DFT results

## sodium copper tin fluoride (NaCu$_2$SnF$_8$) [Cmmm]
r²SCAN+U results
ΔE$_f$: -2.29 eV atom⁻¹

## Ta-W-Mo compound Ta$_4$W$_3$Mo [Pmmm]
r2SCAN results
ΔE$_f$: -0.12 eV atom⁻¹

## calcium titanium iridium germanide (Ca$_2$TiIr$_4$Ge$_3$) [P$\bar{4}$m2]
r2SCAN results
ΔE$_f$: -0.78 eV atom⁻¹

## BaCu(CO3)2 [P-1]
r²SCAN+U results
ΔE$_f$: -1.88 eV atom⁻¹

## Ir-Pd-Zn compound IrPd$_3$Zn$_4$ [P4/mmm]
r2SCAN results
ΔE$_f$: -0.51 eV atom⁻¹

## Sc-Ir-Al compound Sc$_5$Ir$_6$Al [Immm]
r2SCAN results
ΔE$_f$: -1.10 eV atom⁻¹

## Ca4Ag3In [R-3m]
r2SCAN results
ΔE$_f$: -0.36 eV atom⁻¹

## Sr-Mg-In compound Sr$_4$MgIn [P4/mmm]
r2SCAN results
ΔE$_f$: -0.21 eV atom⁻¹

## calcium yttrium gold selenide (CaYAuSe$_3$) [P2$_1$/m]
r2SCAN results
ΔE$_f$: -1.65 eV atom⁻¹

## GaSBr [Pmn2$_1$]
r²SCAN+rVV10 results
ΔE$_f$: -0.89 eV atom⁻¹

## LuScO3 [P63/mmc]
r2SCAN results
ΔE$_f$: -3.80 eV atom⁻¹

## nickel indium silicide (Ni$_4$InSi) [Pmc2$_1$]
r2SCAN results
ΔE$_f$: -0.26 eV atom⁻¹

## lanthanum cobalt phosphide (LaCo$_8$P$_5$) [Pmmn]
r2SCAN results
ΔE$_f$: -0.64 eV atom⁻¹

## Au-Zn-In compound Au$_2$Zn$_2$In [I4/mmm]
r2SCAN results
ΔE$_f$: -0.19 eV atom⁻¹

## Pt-Ag-Bi compound PtAgBi$_2$ [P$\bar{3}$m1]
r²SCAN+rVV10 results
ΔE$_f$: -0.14 eV atom⁻¹

## sodium platinum plutonium sulfide (Na$_3$PtPu$_3$S$_8$) [R$\bar{3}$m]
r2SCAN results
ΔE$_f$: -1.58 eV atom⁻¹

## Ca-Sc-Bi compound CaScBi [P4/nmm]
r²SCAN+rVV10 results
ΔE$_f$: -0.80 eV atom⁻¹

## NaIn5I6 [C2/m]
r²SCAN+rVV10 results
ΔE$_f$: -0.62 eV atom⁻¹

## Nb$_2$Ti$_2$EuNa$_3$O$_{12}$ [P1]
r2SCAN results
ΔE$_f$: -2.94 eV atom⁻¹

## potassium gold zirconium sulfide (KAuZrS$_3$) [P2$_1$/m]
r2SCAN results
ΔE$_f$: -1.34 eV atom⁻¹

## lead magnesium tin bromide (PbMgSnBr$_6$) [P4$_2$nm]
r²SCAN+rVV10 results
ΔE$_f$: -1.13 eV atom⁻¹

## YZr2Cu6 [P6/mmm]
r2SCAN results
ΔE$_f$: -0.14 eV atom⁻¹

## Ca-Rh-Cu compound Ca$_3$RhCu [Pmmn]
r2SCAN results
ΔE$_f$: -0.22 eV atom⁻¹

## potassium silver calcium chloride (K$_2$AgCaCl$_5$) [Cmc2$_1$]
r²SCAN+rVV10 results
ΔE$_f$: -2.11 eV atom⁻¹